DFT results

Formula	System	Functional	Remark	Log10 of the net rate per site in s⁻¹, ignoring competing reactions (150 °C)	Log10 of the net rate per site in s⁻¹, ignoring competing reactions (250 °C)	Log10 of the net rate per site in s⁻¹, ignoring competing reactions (350 °C)
amorphous SiO$_{2}$ with 4.1 OH per 100 Å² of surface	reaction O-H* + Hf(NMe2)4 → O-Hf(NMe2)3* + HNMe2 (Hf(NMe2)4 = tetrakis(dimethylamido)hafnium) at a full inhibitor layer of trimethoxy(phenyl)silane (bound by SiPh(OMe)3 + H* → SiC8H11O2* + CH4O; 2.1 per nm²), lateral cell area 1.45 nm², under 10 Pa of gas	transition-state theory on ωB97M-V//r2SCAN+rVV10	not checked against measurements; one patch of a glass that a learned potential made; the slab has a lower form; the top may be a constrained point on the way into the layer; with estimated vibrations	-2.0	-3.0	-3.6